DFT results

At the PBE level, GeHfO8Zr2 (P-4m2) shows a calculated Eg (direct) of 1.173 eV.
According to PBE+D3(BJ), HgMg2SeTe2 (P3m1) (-1.2% biaxial strain in the (0001) plane) (remark: without LO-TO splitting) has a top zone-centre optical mode of 306 1/cm.
At the PET-OMat-S (machine-learned potential) level, Co3Pd (R-3m) (-3% biaxial (0001) strain at constant perpendicular cell length) shows a strain energy of 32.47 meV/atom and an average in-plane stress (σxx + σyy)/2 (tensile > 0) of -13.87 GPa.
According to PBEsol, B6Sr (Pm-3m) has a V/N of 10.4 Å³/atom.